First-principles data

LC-ωPBE-D3(BJ)/SMD//B3LYP-D4 run on Si-H oxidation in Si(SiH3)F2-H by H2O2 with HCl in water (Si cluster model), 3 further explicit waters, etchant at 1 mol/L, its parts already together, multistep oxidation (remark: this method missed its lab check) finished: G(reactant complex) − G(separated reactants) at 25 °C = 19.4 kJ/mol, relative Gibbs energy of the intermediate adduct (25 °C, separated reactants taken as zero) = 57.2 kJ/mol, Gibbs energy of the second transition state relative to the separated reactants (Si-O forms, H-O forms, Si-H breaks, O-O breaks and H transfer, 25 °C) = 120.1 kJ/mol, relative free energy of the product complex (PC) at 25 °C, with the sum of the isolated reactants set to zero = -452.1 kJ/mol
HSE06-D3(BJ)//r2SCAN+rVV10 with a ωB97M-V cluster correction run on Si0.5Ge0.5(100)-(2×1), with one Cl on each dimer atom, etch step Cl2(g) → Cl (held as an anion, near the surface but with no covalent bond to it) + Cl (on the site's own Ge and its neighbour Si), with the surface's Ge-Si (the named bond) parted (the first reaction of Cl2 near the Ge-Si dimer bond of (*Si)2(*SiCl)GeCl), near the site: one Si atom starts bonded to Cl at 2.04, Ge at 2.38, Ge at 2.39, Ge at 2.46 Å, 1.22 nm² cell (remark: r2SCAN+rVV10 missed its lab check on barriers; another bond may react more easily; one random arrangement of the alloy) finished: activation barrier relative to the adsorbed state = 0.90 eV, ETS − E_separated reactants = 0.73 eV, reverse activation energy = 0.50 eV, highest overall barrier between any state and a later state on the energy profile = 0.90 eV
optB88-vdW//rev-vdW-DF2 run on Si2H6 adsorbed on Si-terminated IrSi(011) (b < a < c) precovered with 8.9 Cl nm⁻², 1.57 nm² cell (remark: the same calculation in rev-vdW-DF2 missed its lab check on clean surfaces) finished: adsorption energy E_ads (negative = bound) = -0.43 eV
HSE06 run on germanium, S–C defect pair (S_Ge–C_Ge), at the measured lattice, charge +1, spin 1/2, about C3v symmetry, nucleus: Ge with 1 C at 2.00 Å and 3 Ge at 2.46 to 2.50 Å, 2.0 Å from the atom with the most spin, mean of 3 alike finished: site spin magnetisation (Voronoi-cell integration) = -0.012 electrons, net s-electron spin within the atom's projector augmented-wave sphere = -0.004 electrons, p-orbital spin population in the atom's PAW sphere = -0.021 electrons, d-orbital spin population in the atom's PAW sphere = 0.011 electrons
RPBE on r2SCAN geometries run on cubic silver (Fm-3m), substitutional Ni (remark: not checked against measurements) finished: solution energy of Ni relative to bulk Ni = 0.72 eV
HSE06 run on baddeleyite (zirconia), Si–Hf defect pair (Si_Zr–Hf_Zr), charge -1, spin 1/2, about C1 symmetry finished: spin population summed over all Hf atoms = 0.01 electrons, spin population summed over all O atoms = 0.34 electrons, spin population summed over all Si atoms = 0.61 electrons, spin population summed over all Zr atoms = 0.04 electrons
HSE06 run on 3R-molybdenum disulfide (R3m), Sc dopant on a Mo site (remark: a charge may not be stable; not checked against measurements) finished: lower limit of the stable charge states = -3 e
RPBE on rescaled r2SCAN geometries run on Os2Al3 (I4/mmm), free-standing 0.71 nm thick (001) film, 5 atomic layers, both faces Al-terminated and cut 1.26 Å above the next Os layer, 300 K, current along [110] (remark: not checked against measurements) finished: ballistic conductance per unit width = 4.25 G₀/nm, ballistic conductance per unit area = 0.459 ×10¹⁵ S/m², Sharvin conductance per unit area relative to the bulk value = 0.824, electrical conductivity normalized to the bulk value for the same constant relaxation time = 0.997
r2SCAN-D4/SMD//B3LYP-D4 run on aqueous hydrolysis of the Si-O bond joining Si(C2H5)(CH3)2 and OSiH3 in a silylated-oxide or low-k-film cluster model, with water as the only reagent, 3 further explicit waters, in pure water, direct path with no adduct (remark: this method missed its lab check) finished: G(reactant complex) − G(separated reactants) at 25 °C = 18.8 kJ/mol, Gibbs energy of the transition state relative to the separated reactants (Si-O forms and Si-O breaks, 25 °C) = 132.7 kJ/mol, relative free energy of the product complex (PC) at 25 °C, with the sum of the isolated reactants set to zero = 24.5 kJ/mol
HSE06 run on 4H-SiC (P63mc), Au on Si's site, 4H polytype, charge 0, spin 3/2, on the hexagonal site of Si, about C3v symmetry, nucleus: C with 4 Si at 1.87 to 1.89 Å, 4.77 Å from the atom with the most spin, mean of 6 alike finished: A(¹³C) principal value (smallest in magnitude) = 3.11 MHz, ¹³C hyperfine tensor eigenvalue with the second-largest absolute value = 3.21 MHz, ¹³C hyperfine tensor eigenvalue with the largest absolute value = 7.78 MHz, core contribution to A_iso(¹³C) = -1.56 MHz
DD-PBE0 on r2SCAN geometries run on Ru atom inserted into amorphous As2Se3, charge +3, Fermi level at mid-gap, mean over cells' lowest sites (remark: not checked against measurements; a learned potential made the glass; charge or spin leaves the guest in some cells; an electronic state is unsure; the guest binds to a flaw of the glass in some cells) finished: E_sol vs. isolated Ru atom = -4.18 eV
LAK on r2SCAN geometries run on rutile GeO2 (P42/mnm) with Sb on 2.08% of the Ge sites (7.5×10²⁰ cm⁻³), periodic array of neutral dopants, at the undoped r2SCAN lattice, no spin-orbit coupling (remark: not checked against measurements) finished: electron–dopant scattering potential (rms matrix element × cell volume) for states 0.62 Å⁻¹ apart and 1.07 eV from the band edge = 100 eV Å³
HSE06-D3(BJ)//r2SCAN+rVV10 run on OH-terminated amorphous SiO2 (4.1 OH nm⁻²), reaction O-H* + O-La(OH)2* → (O)2La(OH)* + H2O (condensation; following O-H* + LaCp3 → O-La(C5H5)2* + CpH and then O-La(C5H5)2* + H2O → O-La(C5H5)(OH)* + CpH and then O-La(C5H5)(OH)* + H2O → O-La(OH)2* + CpH; the grafted La is bonded to two O and three OH of the surface), 1.45 nm² cell (remark: not checked against measurements; one patch of a glass that a learned potential made; other bonds change too; the initial surface has a lower form) finished: reaction energy to the separated products = 0.38 eV, energy of reaction to the adsorbed products, without desorption = -0.53 eV
HSE06 on r2SCAN geometries run on amorphous In-Ga-Zn oxide (In:Ga:Zn = 1:1:2), O atom (bonded to 1 In, 1 Ga and 2 Zn at 1.85 to 2.31 Å), defect-free, quenched sample 8 (remark: such values missed their lab check; a learned potential made the glass) finished: NQCC C_Q for ¹⁷O = -3.62 MHz
r2SCAN on r2SCAN+rVV10 geometries run on amorphous-phase GeSe2, one H2O molecule, at one cell's lowest site, centred 3.13 Å from the nearest atom of the undisturbed glass, closest contact H to Se 2.61 Å (remark: not checked against measurements; a learned potential made the glass) finished: gas insertion energy E_ins (w.r.t. the free gas, negative for binding) = -0.38 eV
CCSD(T)//ωB97X-D3(BJ) run on gas-phase dissociative ionization e⁻ + SnCl2(NMe2) → SnCl(NMe2) + Cl⁺ + 2 e⁻ (remark: not checked against measurements) finished: thermochemical threshold at 0 K = 14.97 eV